First-principles data

Q: What does DFT-PBEsol give for wz-Al0.75Sc0.25N:Ca,Zr with 8.33% Ca and 8.33% Zr as percentages of all cation sites (σ = 0, single SQS configuration, Al28Sc12Zr4Ca4N48)?
A: The longitudinal sound speed along c at open circuit is 7.91 km/s.

Q: What does DFT-r2SCAN give for wurtzite AlN containing 16.7 at.% boron relative to total cations ((0001)-oriented film at -3% biaxial strain, single Al40B8N48 special quasirandom structure) (remark: not checked against measurements; linear only in small strains)?
A: The longitudinal sound speed along c at open circuit is 11.18 km/s.

Q: What does r²SCAN+rVV10 give for wurtzite AlN with Ca on 16.7% of the cation sites and Ti on 16.7% of the cation sites ((0001) film at +2% biaxial strain, one quasi-random Al32Ca8Ti8N48 cell) (remark: not checked against measurements)?
A: The longitudinal sound speed along c at open circuit is 8.55 km/s.

Q: What does DFT-HSE06 give for hexagonal wurtzite GaN with a cation-site Zn fraction of 4.17% and an anion-site O fraction of 4.17% (σ = 0, single SQS configuration, Ga46Zn2N46O2) (remark: not checked against measurements)?
A: The longitudinal sound speed along c at open circuit is 8.07 km/s.

Task: estimate the DFT-PBEsol result for wz-AlN:Ca,Hf with 16.7% Ca and 16.7% Hf as percentages of all cation sites ((0001)-oriented film at +2% biaxial strain, single Al32Ca8Hf8N48 special quasirandom structure) (remark: not checked against measurements).
Answer: longitudinal sound speed along c at open circuit 6.82 km/s

Q: What does DFT (LDA) give for wz-AlN:Ca,Ti with 4.17% Ca and 4.17% Ti as percentages of all cation sites (σ = 0, single SQS configuration, Al44Ca2Ti2N48)?
A: The longitudinal sound speed along c at open circuit is 10.28 km/s.

Task: estimate the r²SCAN+rVV10 result for w-AlN ((0001) film, biaxial in-plane strain of +1%) (remark: not checked against measurements).
Answer: longitudinal sound speed along c at open circuit 10.97 km/s

Task: estimate the DFT-r2SCAN result for wz-AlN:Zn,Zr with 8.33% Zn and 8.33% Zr as percentages of all cation sites ((0001)-oriented film at +1% biaxial strain, single Al40Zn4Zr4N48 special quasirandom structure) (remark: not checked against measurements).
Answer: longitudinal sound speed along c at open circuit 9.43 km/s

Q: What does r²SCAN+rVV10 give for wurtzite AlN doped with La (8.33% of all cation sites), with the dopants restricted to alternating c-planes (Al44La4N48 supercell, zero stress)?
A: The longitudinal sound speed along c at open circuit is 10.04 km/s.

Q: What does DFT-PBEsol give for wz-AlN:Ga,La with 12.5% Ga and 12.5% La as percentages of all cation sites (σ = 0, single SQS configuration, Al36Ga6La6N48)?
A: The longitudinal sound speed along c at open circuit is 8.43 km/s.

Q: What does DFT-r2SCAN give for wurtzite ZnO containing 50 at.% magnesium relative to total cations ((0001)-oriented film at +2% biaxial strain, single Zn24Mg24O48 special quasirandom structure) (remark: not checked against measurements)?
A: The longitudinal sound speed along c at open circuit is 6.54 km/s.

Task: estimate the DFT (LDA) result for w-ZnO with 8.33% Al and 4.17% compensating vacancies on the cation sublattice (σ = 0, single SQS configuration, Zn42Al4O48) (remark: not checked against measurements).
Answer: longitudinal sound speed along c at open circuit 6.42 km/s

Q: What does DFT-HSE06 give for wurtzite ZnO with Sr on 8.33% of the cation sites (stress-free, one quasi-random Zn44Sr4O48 cell) (remark: not checked against measurements)?
A: The longitudinal sound speed along c at open circuit is 6.12 km/s.

Task: estimate the DFT (LDA) result for wurtzite AlN with Sc on 33.3% of the cation sites ((0001) film at -1% biaxial strain, one quasi-random Al32Sc16N48 cell) (remark: not checked against measurements).
Answer: longitudinal sound speed along c at open circuit 8.74 km/s

Q: What does DFT-r2SCAN give for wurtzite GaN with Zn on 16.7% of the cation sites and Ti on 16.7% of the cation sites ((0001) film at +2% biaxial strain, one quasi-random Ga32Zn8Ti8N48 cell) (remark: not checked against measurements)?
A: The longitudinal sound speed along c at open circuit is 7.25 km/s.

Task: estimate the DFT-r2SCAN result for wurtzite AlN containing 8.33 at.% boron relative to total cations ((0001)-oriented film at +2% biaxial strain, single Al44B4N48 special quasirandom structure) (remark: not checked against measurements).
Answer: longitudinal sound speed along c at open circuit 10.84 km/s

Task: estimate the DFT-r2SCAN result for indium-doped wurtzite AlN (25% of cation sites) with dopants filling consecutive basal planes in turn (Al36In12N48 supercell, zero stress).
Answer: longitudinal sound speed along c at open circuit 9.27 km/s

Q: What does DFT-HSE06 give for w-Al0.75Sc0.25N with 18.8% Zr and 6.25% compensating vacancies on the cation sublattice (σ = 0, single SQS configuration, Al24Sc12Zr9N48)?
A: The longitudinal sound speed along c at open circuit is 7.55 km/s.

Task: estimate the DFT-HSE06 result for wurtzite Al0.75Sc0.25N with P on 4.17% of the anion sites (stress-free, one quasi-random Al36Sc12P2N46 cell).
Answer: longitudinal sound speed along c at open circuit 9.48 km/s

Task: estimate the DFT-r2SCAN result for w-Al0.75Sc0.25N with 6.25% Zr and 2.08% compensating vacancies on the cation sublattice (σ = 0, single SQS configuration, Al32Sc12Zr3N48).
Answer: longitudinal sound speed along c at open circuit 8.77 km/s

Task: estimate the DFT (LDA) result for wurtzite Al0.75Sc0.25N with Mg on 8.33% of the cation sites and Ti on 8.33% of the cation sites (stress-free, one quasi-random Al28Sc12Ti4Mg4N48 cell).
Answer: longitudinal sound speed along c at open circuit 8.30 km/s

Task: estimate the DFT (LDA) result for hexagonal wurtzite AlN with a cation-site Si fraction of 2.08% and an anion-site C fraction of 2.08% (σ = 0, single SQS configuration, Al47SiCN47).
Answer: longitudinal sound speed along c at open circuit 10.99 km/s

Q: What does DFT-PBEsol give for wz-AlN:Mg,Zr with 8.33% Mg and 8.33% Zr as percentages of all cation sites ((0001)-oriented film at -3% biaxial strain, single Al40Mg4Zr4N48 special quasirandom structure) (remark: not checked against measurements)?
A: The longitudinal sound speed along c at open circuit is 10.18 km/s.

Task: estimate the r²SCAN+rVV10 result for wurtzite Al0.83Sc0.17N containing 8.33 at.% gadolinium relative to total cations (σ = 0, single SQS configuration, Al36Sc8Gd4N48).
Answer: longitudinal sound speed along c at open circuit 8.63 km/s